Computed values

Calculations on aqueous Zr–N bond cleavage by H₂O₂ (O–O bond intact) in the Zr(OH)₃-NHZr(OH)₃ cluster model of an oxidized zirconium nitride surface (1 M etchant, 3 more waters treated explicitly, bond from the metal to the incoming group forms first) with ωB97M-V/SMD//B3LYP-D4 (remark: this method missed its lab check; includes the metal's uptake of water; the metal may hold too few waters; forms with a further bridge, which can be much lower, were left out) yield a TS1 electronic energy relative to the free reactants (Zr-O bond forms) of -191.5 kJ/mol, an electronic energy of the hydrogen-transfer transition state (TS2) referenced to the infinitely separated reactants of -190.1 kJ/mol and an electronic energy change from the separated reactants to transition state 3 (hydrogen transfer) of -223.1 kJ/mol.
Calculations on the cleavage of the Ta–O bond by aqueous HF₂⁻ in the TaO(OH)₂-OTaO(OH)₂ cluster model of Ta₂O₅ (1 M etchant, 3 more waters treated explicitly, bond from the metal to the incoming group forms first) with ωB97M-V/SMD//B3LYP-D4 (remark: this method missed its lab check; includes the metal's uptake of water; the metal may hold too few waters; forms with a further bridge, which can be much lower, were left out) yield a ΔE_elec of TS1 (Ta–F formation, H transfer) vs. separated reactants of -130.7 kJ/mol, an electronic energy of the hydrogen-transfer transition state (TS2) referenced to the infinitely separated reactants of -176.3 kJ/mol, an electronic energy change from separated reactants to the second intermediate, in which the metal has gained a ligand other than water and the bond is still intact of -204.4 kJ/mol and a TS3 electronic energy referenced to the free reactants (Ta-F bond-forming step) of -172.6 kJ/mol.
With ωB97M-V/SMD//B3LYP-D4, we obtain for Si–O bond cleavage in Si(OSiH₃)₃-OH (a cluster model of SiO₂) by NH₃ in aqueous solution (3 additional explicit water molecules, 1 M etchant, associative mechanism) (remark: this method missed its lab check) a TS1 electronic energy relative to the free reactants (Si-N bond forms) of -14.5 kJ/mol, a ΔE(TS2, 2 H transfers) relative to separated reactants of 53.1 kJ/mol, a ΔE_elec of INT2 (adduct) vs. separated reactants of 45.2 kJ/mol and an electronic energy change from the separated reactants to transition state 3 (hydrogen transfer) of 55.5 kJ/mol.
With ωB97M-V/SMD//B3LYP-D4, we obtain for the aqueous cleavage of the Ti-N bond of Ti(OOH)(OH)2-NHTi(OH)3 (a cluster model of titanium nitride in peroxide) by F⁻ (1 M etchant, 3 more waters treated explicitly, bond from the metal to the incoming group forms first) (remark: this method missed its lab check; includes the metal's uptake of water; the metal may hold too few waters; forms with a further bridge, which can be much lower, were left out) a TS1 electronic energy relative to the free reactants (Ti-F bond forms) of -82.2 kJ/mol, a relative electronic energy of the intermediate with the bond uncleaved and a new ligand other than water at the metal center (separated reactants = 0) of -133.3 kJ/mol, a ΔE(TS2, Ti–N cleavage) relative to separated reactants of -96.9 kJ/mol and a ΔE_elec of the product complex vs. separated reactants of -204.3 kJ/mol.
With ωB97M-V/SMD//B3LYP-D4, we obtain for the oxidative attack of ClO⁻ on the Si–Si bond of the SiHF₂–SiH₃ cluster model of Si in water (stepwise oxidation mechanism, 3 additional explicit waters, etchant concentration 1 mol/L) (remark: this method missed its lab check; the vibrations don't confirm a saddle) a TS1 electronic energy relative to the free reactants (Si-O bond forms) of -36.5 kJ/mol.
With ωB97M-V/SMD//B3LYP-D4, we obtain for the oxidation of Ga(OH)₂(H₂O)-PH₂ (cluster representation of GaP) at its Ga–P bond by the aqueous H₂O₂/H₃O⁺ system (3 extra explicit H2O, preassociated etchant at 1 mol/L, multistep oxidation) (remark: this method missed its lab check; includes the metal's uptake of water; the metal may hold too few waters) an electronic energy of the first transition state relative to the separated reactants (3 H transfers) of -26.9 kJ/mol, an electronic energy of the first intermediate relative to the separated reactants (with the bond whole and no new group other than water on the metal) of -81.3 kJ/mol, an electronic energy of the second transition state relative to the separated reactants (Ga-O forms and 2 H transfers) of -23.3 kJ/mol and an electronic energy change from separated reactants to the second intermediate, in which the metal has gained a ligand other than water and the bond is still intact of -83.2 kJ/mol.